{"compound": "KTa(PO₄)₂", "space_group": "R3̄", "method": "HSE06", "computed minimum direct energy gap [eV]": 5.50}
{"compound": "Ca₂CoRhH₆", "space_group": "Fm3̄m", "method": "r2SCAN", "formation energy per atom [eV/atom]": -0.55}
{"compound": "LiBa2ReO6", "space_group": "Fm-3m", "system": "temperature: 300", "method": "Boltzmann equation in PET-MAD, on a structure that the potential relaxed and DFT didn't", "coherence fraction κC/κL at 300 K (MLIP, BTE) [%]": 9, "fractional four-phonon scattering rate Γ4/Γ_tot of heat-carrying phonons at 300 K from the Boltzmann transport equation (BTE) using an ML interatomic potential [%]": 10, "Λ at κ_cum/κL = 0.5 (MLP-based phonon BTE, 300 K) [nm]": 17.7}
{"compound": "Sr₂Os₃B₅", "space_group": "C2", "method": "r2SCAN", "formation energy per atom [eV/atom]": -0.38}